Computed values

1. a free-standing (111) film of 5 cation layers cut from cubic (Fm-3m) HfO2, with 1 HF taken up on each face per 44 Å² cell: PBEsol on r2SCAN+rVV10 geometries (remark: not checked against measurements; the film left that phase as it relaxed, and what it became depends on the search; the bare film was held to its symmetry) E_ads per HF on the clean slab (negative if exothermic) -2.460 eV
2. polar o-phase (Pca21) Hf₀.₅Zr₀.₅O₂ (100) film with 6 layers of metal ions and vacuum on both sides, polar axis c, Hf and Zr in alternate planes, with 1 × (O replaced by 2 Cl) on each face per 26 Å² cell: PBEsol on r2SCAN+rVV10 geometries (remark: not checked against measurements; the bare film is only metastable) oxygen-to-chlorine substitution energy of the bare film per O replaced by 2 Cl (reactant HCl, byproduct H₂O, negative if favorable) -0.906 eV
3. free-standing ZrO₂ slab (parent phase: tetragonal P42/nmc, orientation: (110), cation layers: 6), indexed on a 3.6 × 3.6 × 5.2 Å cell, with 1 H2O taken up on each face per 26 Å² cell: one-shot HSE06 on r2SCAN+rVV10 orbitals and geometries (remark: the same calculation in r2SCAN+rVV10 missed its lab check; the bare film is only metastable; it may have no barrier to the lower form; only metastable) E_ads per H₂O on the clean slab (negative if exothermic) -1.651 eV